DD-r2SCANH run on rhombohedral InAl3As2Sb2 (R3m, #160) finished: calculated widest gap near the Fermi level = 1.250 eV, calculated gap between filled and empty levels = 1.250 eV
r2SCAN run on (100)-oriented tetragonal Hf4NbC5 surface (I4/m, #87), film 14.5 angstroms in thickness finished: mean distance to the nearest neighbour = 2.215 Å, distance between the film's outermost nuclei = 13.84 Å, shortest distance between two atoms = 2.064 Å
PBEsol run on Ga2Al2PSb3 (Cm) finished: bulk modulus = 59 GPa
HSE12 run on (010)-oriented orthorhombic Pb3SeTe2 surface (Pmmn, #59), film 12.7 angstroms in thickness finished: electron affinity = 3.28 eV
optB86b-vdW run on (001)-oriented bct tin surface (I4/mmm, #139), film 21.9 angstroms in thickness finished: density of states within about 0.2 eV of the Fermi level = 0.530 states/eV per atom
HSE12s run on Mg3ZrIr4 (P4/mmm), neutral Mg vacancy (site 3 of 3), 32-atom cell finished: density of states within about 0.4 eV of the Fermi level = 0.327 states/eV per atom
BEEF-vdW run on monoclinic Pd6CuIn5 (C2/m, #12), neutral antisite copper on the indium sublattice (site 3 of 3), pure-element reservoirs, 24-atom supercell (remark: doubtful: it includes the strain energy of another functional's geometry) finished: formation energy = 0.04 eV
PBEsol run on (110)-oriented orthorhombic BiAsSe surface (Pnma, #62), film 7.0 angstroms in thickness finished: ionization energy = 4.61 eV
MACE-MPA-0 (machine-learned potential) run on orthorhombic Co2In3AgCu4 (Amm2, #38) finished: highest zone-centre vibration of the computed cell = 202.0 cm⁻¹
r2SCAN+D4 run on SbSeCl (R-3m), sheet, 2 layers finished: mean electron effective mass = 0.19 m_e
r2SCAN run on rhombohedral Cd3HgZn4Te8 (R3m, #160) finished: calculated widest gap near the Fermi level = 0.784 eV, calculated gap between filled and empty levels = 0.784 eV
LAK run on orthorhombic NaHCN2 (Pbcm, #57), substitutional gallium on the carbon site, 1/8 substitution finished: net spin moment of the cell = 1 μB, largest spin moment on one atom = 0.576 μB
LDA run on (010)-oriented alpha-ruthenium tetraphosphide surface (P21/c, #14), film 9.3 angstroms in thickness finished: electron affinity = 5.14 eV
PBEsol run on cubic Ba4SrB3N6 (Im-3m, #229), substitutional cesium on the barium site, 1/8 substitution finished: density of states within about 0.4 eV of the Fermi level = 0.400 states/eV per atom
r2SCAN+SOC run on (010)-oriented monoclinic Sc3SiTe2 surface (C2/m, #12), film 18.0 angstroms in thickness finished: work function = 3.72 eV
BEEF-vdW run on (101)-oriented tetragonal UCuSb2 surface (P4/nmm, #129), film 3.9 angstroms in thickness finished: density of states within about 0.2 eV of the Fermi level = 1.378 states/eV per atom, spin polarisation near the Fermi level = 76.62 %, largest spin moment on one atom = 2.660 μB